{"formula": "amorphous InGaZnO4 generated with a cooling rate of 270 K/ps", "case": "H atom (neighbours Zn at 1.61 Å (which has 3 O), Zn at 1.64 Å (2 O); nearest O at 2.93 and 3.04 Å) at an O vacancy holding two H (charge 0; as two H on metals; the missing O was bonded to 3 Zn; nearest metals Zn at 1.6 Å, Zn at 2.1 Å, Zn at 2.3 Å, Zn at 3.1 Å and In at 3.7 Å)", "xc": "LAK on r2SCAN geometries", "remark": "such values missed their lab check, which had only other elements; a learned potential made the glass", "quadrupole coupling C_Q of ²H [MHz]": 0.105, "field-gradient asymmetry η": 0.10}